Calculated properties

transition-state theory on ωB97M-V//r2SCAN+rVV10 run on otherwise bare InAs(110), reaction PH3(g) + CH3* → PH2* + CH4(g) (exchange with a surface group; the molecule's H atom bonds to the surface group's C atom, and the rest of the molecule stays on the surface) at a surface In atom, H* on an As next to the site, 1.57 nm² cell (remark: not checked against measurements) finished: log10 r (r in s⁻¹ per free site), from the gas phase at 1 Torr and 400 °C = -2.3, log10 r (r in s⁻¹ per free site), from the gas phase at 1 Torr and 550 °C = -1.5, log10 r (r in s⁻¹ per free site), from the gas phase at 1 Torr and 700 °C = -0.9, common logarithm of the rate constant in s⁻¹ for the adsorbed reactant to cross the barrier at 400 °C = 2.4, common logarithm of the rate constant in s⁻¹ for the adsorbed reactant to cross the barrier at 550 °C = 4.1, common logarithm of the rate constant in s⁻¹ for the adsorbed reactant to cross the barrier at 700 °C = 5.2
DFT-r2SCAN run on indium zinc oxide (amorphous, 1 In per 1 Zn), Zn atom (bonded to 4 O; 3.69 Å from the defect) at interstitial H (charge -1; as H on metal; nearest metals Zn at 1.7 Å, Zn at 1.8 Å, Zn at 2.8 Å, Zn at 3.1 Å and In at 3.5 Å) (remark: such values missed their lab check; a learned potential made the glass; usually not the lowest form at this charge) finished: zinc-67 quadrupolar coupling C_Q = 21.5 MHz, EFG asymmetry parameter η = 0.87
BEEF-vdW on rev-vdW-DF2 geometries run on β-Si3N4(0001) with surface densities of 6.0 nm⁻² for OH and 6.0 nm⁻² for NH, ordered monolayer of the aminosilane C10H12F5NSi (O-H* + R-SiMe2(NMe2) → O-SiMe2R* + HNMe2, R = pentafluorophenyl), packing density 2 molecules/nm², 1 per supercell (remark: this kind of calculation missed its lab check; such changes were mostly too negative) finished: coating-induced vacuum level shift without band bending = -0.52 eV
r2SCAN on HSE06 geometries run on monoclinic zirconia, Ag substituting for Zr (Ag_Zr), charge -2, spin 1/2, about C1 symmetry, nucleus: O with 2 Zr at 1.99 to 2.08 Å and 1 Ag at 2.07 Å, 2.07 Å from the atom with the most spin (remark: in a test radical the isotropic part was over 25% off the all-electron value) finished: isotropic ¹⁷O HFCC = -62.7 MHz, ¹⁷O anisotropic HFCC A_aniso (A∥ = A_iso + 2A_aniso) = -22.3 MHz
r2SCAN+rVV10 run on amorphous InGaZnO4 surface carrying 6.9 × 10¹⁴ OH/cm², band of the W-F stretch of F bonded to W (mixed with the bend of OH bonded to Ga and W; the higher in wavenumber of 2 such; one mode per cell) at the reacting site after the step O-H* + WF6 → O-WF5* + HF, 1.2 nm² surface cell (remark: such values missed their lab check in r2SCAN+rVV10; one small patch, and a learned potential made the glass; the product may have lower forms) finished: vibrational frequency in the harmonic approximation = 682 1/cm
BEEF-vdW on rescaled rev-vdW-DF2 geometries run on subsurface interstitial B under the W(110) surface, 1.8 B atoms/nm², most stable site up to 2.15 Å deep (remark: the same calculation in rev-vdW-DF2 missed its lab check on pure metals) finished: E_abs(B) vs. BH3(g) − 3/2 H2(g) (exothermic if < 0) = 0.16 eV, ΔE relative to on-surface B = 1.20 eV
rev-vdW-DF2 run on a bilayer of α-In2Se3-type In2Te3 (fourfold side up) on α-In2Se3-type In2Te3 (fourfold side down) in AbBcA BaCcB stacking, sites lettered from the bottom, anions in capitals (remark: not checked against measurements; a layer's own planes slip at some shifts, so it may keep its form only by symmetry) finished: change in electrostatic potential from the bottom vacuum to the top vacuum = 64.8 mV, interlayer shear mode (SM) frequency for rigid layers = 12.3 1/cm, layer-breathing phonon frequency with the layers treated as rigid = 19.4 1/cm, atom-averaged electrostatic potential of the upper layer minus that of the lower layer = 66.8 mV
HSE06 + one-dimensional multiphonon theory run on β-Ga2O3 in C2/m, C on O's site next to a vacancy of O, on the O site with 4 Ga neighbours at a mean 2.01 Å and the O site with 3 Ga neighbours at a mean 1.87 Å, net spin 1 μB at charge +3 and 0 μB at charge +2 (remark: one charge is never the lowest (negative U); the pair isn't bound at some charges; other routes probably dominate; depends on where the coupling is taken; such values missed their lab check badly, and real capture can be far faster) finished: direct multiphonon-emission cross section for conduction-band electron capture at 300 K, q = +3 = 1e-20 cm², direct multiphonon-emission cross section for conduction-band electron capture at 150 K, q = +3 = 1.1e-21 cm², direct multiphonon-emission cross section for conduction-band electron capture at 450 K, q = +3 = 1e-19 cm², Cn (300 K, direct multiphonon capture, defect charge q = +3 before capture) = 2.3e-13 cm³/s, Eσ for electron capture near 300 K, initial charge state q = +3 = 0.13 eV
PBEsol on r2SCAN geometries run on an extra Sn atom in organosilicate glass (SiCOH) with one methyl group to each Si, charge +1, Fermi level at mid-gap, mean over cells' lowest sites (remark: not checked against measurements; the glass is a bond-switching model) finished: solution energy with respect to elemental bulk Sn = 2.92 eV, solution energy relative to a free Sn atom = -0.65 eV
r2SCAN on HSE06 geometries run on zinc-blende silicon carbide, Ru substituting for Si (Ru_Si), 3C polytype, charge +1, spin 1/2, about D2d symmetry, nucleus: C with 4 Si at 1.88 to 1.89 Å, 3.63 Å from the atom with the most spin, mean of 4 alike finished: spin density integrated over the atom's Voronoi cell = 0.006 electrons
RPBE//r2SCAN+rVV10 run on clean GaAs(110) surface after uptake of 5.9 F atoms/nm², 1.35 nm² supercell (remark: a rebuilt layer, which a real surface needn't reach; r2SCAN+rVV10 missed its lab check on level shifts) finished: modification-induced vacuum level shift, measured against the potential deep inside the slab = 1.60 eV
r2SCAN+rVV10 run on OSG network (SiCOH) of composition Si32C16O48H32 whose bridging units are 25% CH2, reaction Si-C + HBr → Si-Br + H-C of one molecule with one Si-C bond, one typical bond, r = 1.84 Å, θ(Si–C–X) = 110°/110°/110°, nearest neighbors of attacked Si: 3 O and 1 C, of leaving C: 2 H and 2 Si (remark: not checked against measurements; the glass is a bond-switching model) finished: reactant complex energy with respect to the isolated molecule and the empty glass = -0.51 eV
DFT-r2SCAN run on amorphous InGaZnO_x (In/Ga/Zn molar ratio 2/3/1), O atom (bonded to 2 Ga and 2 Zn; 2.64 Å from the defect) at an O vacancy holding one H (charge -1; as H on metal; the missing O was bonded to 1 In and 2 Ga; nearest metals In at 1.8 Å, Ga at 1.8 Å, Ga at 2.4 Å, Zn at 2.8 Å and In at 2.9 Å) (remark: not checked against measurements; a learned potential made the glass; metals trap two of the electrons, and in HSE06 such forms are almost never as stable as charge +1; without the cell's charged background, about 0.2 eV higher per unit of positive charge; with the core hole its sign may differ) finished: ΔEB(O 1s, initial state) with respect to the pristine-film O average = 0.42 eV, O 1s binding energy shift without final-state effects, relative to the same atom in the absence of the defect = -0.13 eV
DFT-HSE06 run on rutile titanium dioxide, F–Mg complex (F_O–Mg_Ti), charge 0, spin 1/2, about C1 symmetry, nucleus: Mg with 1 F at 2.01 Å and 5 O at 2.02 to 2.06 Å, part of the defect, 2.06 Å from the atom with the most spin (remark: this charge is never the stable one) finished: ²⁵Mg NQCC = 4.26 MHz, EFG asymmetry parameter η = 0.06, spin density integrated over the atom's Voronoi cell = -0.003 electrons, s-orbital spin population in the atom's PAW sphere = -0.001 electrons, l = 1 component of the spin population in the atom's PAW sphere = -0.001 electrons
LAK on r2SCAN geometries run on gallium zinc oxide (amorphous, 1 Ga per 5 Zn), Ga atom (neighbours O at 1.76, 1.78 and 1.80 Å; nearest metal Zn at 3.00 Å; 2.09 Å from the defect) at an O vacancy (charge +2; the missing O was bonded to 2 Ga and 1 Zn; nearest metals Ga at 2.1 Å, Zn at 2.6 Å, Zn at 3.0 Å, Ga at 3.3 Å and Zn at 3.4 Å) (remark: such values missed their lab check; a learned potential made the glass) finished: C_Q (e²qQ/h) of ⁷¹Ga = 64.8 MHz, EFG asymmetry parameter η = 0.27
DFT-r2SCAN run on gallium zinc oxide (amorphous, 2 Ga per 1 Zn), O atom (bonded to 2 Ga and 1 Zn; 3.15 Å from the defect) at an O vacancy holding one H (charge -1; as H on metal; the missing O was bonded to 3 Ga; nearest metals Ga at 1.2 Å, Ga at 1.8 Å, Ga at 2.8 Å, Ga at 2.9 Å and Zn at 3.5 Å) (remark: not checked against measurements; a learned potential made the glass; metals trap two of the electrons; without the cell's charged background, about 0.2 eV higher per unit of positive charge; with the core hole its sign may differ) finished: ΔEB(O 1s, initial state) with respect to the pristine-film O average = 0.14 eV, O 1s binding energy shift without final-state effects, relative to the same atom in the absence of the defect = 0.35 eV